Computed values

HSE06-D3(BJ)//r²SCAN+rVV10 run on hydroxylated α-cristobalite SiO2(101) with 4.9 single silanols per nm², reaction Hf-O-H* + Sn(NMe2)4 → Hf-O-Sn(NMe2)3* + HNMe2 (next cycle's ligand exchange; following O-H* + HfCl4 → O-HfCl3* + HCl and then O-HfCl3* + H2O → O-HfCl2(OH)* + HCl and then O-HfCl2(OH)* + H2O → O-HfCl(OH)2* + HCl and then O-HfCl(OH)2* + H2O → O-Hf(OH)3* + HCl; the grafted Hf is bonded to one O and one OH of the surface), 1.63 nm² surface cell (remark: r2SCAN+rVV10 missed its lab check on barriers) finished: activation energy with respect to the adsorbed reactant = 0.09 eV, ΔETS with reactants at infinite separation as reference = -1.40 eV, barrier for the back reaction of the adsorbed products = 0.76 eV, overall activation energy, largest rise from any state to a later one, with desorption included = 1.14 eV
HSE06-D3(BJ)//r²SCAN+rVV10 run on Si(100)-(2×1), with one OH and one H on each dimer, and every OH on the same side of the row, reaction aniline → NHPh* + H* (by N-H scission, opening one of the surface's Si-Si bonds), 1.18 nm² cell (remark: r2SCAN+rVV10 missed its lab check on barriers; the saddle covers only part of the step) finished: energy barrier with respect to the adsorbed state = 1.23 eV, ΔE‡ relative to the separated reactants = 0.40 eV